Calculated properties

fcc Al(110)/trigonal Mg₃Nb₆O₁₁(10-10) by r2SCAN+rVV10 with HSE06 band edges (remark: this method failed a lab check: a barrier's change between two metals on one substrate) -> electron Schottky barrier 0.439 eV, hole Schottky barrier 0.743 eV
Y on ZnS(110) by r2SCAN with HSE06 band edges (remark: this method failed a lab check: a barrier's change between two contacts on one III–V crystal; this method failed a lab check: a barrier's change between two nitrides or other such compounds on Si or Ge) -> electron Schottky barrier 1.10 eV, hole Schottky barrier 2.26 eV
Fm-3m HoTe(100) on F-43m ZnSe(110) by r2SCAN+rVV10 with HSE06 band edges (remark: this method failed a lab check: a barrier's change between two metals on one substrate; 4f levels left out) -> electron Schottky barrier 0.456 eV, hole Schottky barrier 1.89 eV
orthorhombic IrSi(010)/hexagonal Ba₄Ta₂O₉(10-10), coincidence cell 2 by r2SCAN+rVV10 with HSE06 band edges (remark: this method failed a lab check: a barrier's change between two metals on one substrate) -> electron Schottky barrier 2.69 eV, hole Schottky barrier 2.91 eV
monolayer MoS2 on Ti3C2Cl2 by r2SCAN+rVV10 with HSE06 band edges (remark: this method failed a lab check: a barrier's change between two contacts, against spectra) -> electron Schottky barrier 0.483 eV, hole Schottky barrier 1.59 eV
monoclinic TaAs₂(100)/tetragonal ZnGeP₂(110) by r2SCAN+rVV10 with HSE06 band edges (remark: this method failed a lab check: a barrier's change between two metals on one substrate) -> electron Schottky barrier 0.945 eV, hole Schottky barrier 0.923 eV
La on Si(111) by r2SCAN with HSE06 band edges -> electron Schottky barrier 0.128 eV, hole Schottky barrier 0.991 eV [lab value: La on Si: Schottky barrier for electrons 0.4 eV (n-type), Schottky barrier for holes 0.7 eV (p-type)]
bcc Na(110)/hexagonal K₃P(10-10) by r2SCAN+rVV10 with HSE06 band edges (remark: this method failed a lab check: a barrier's change between two metals on one substrate) -> electron Schottky barrier 0.448 eV, hole Schottky barrier 0.425 eV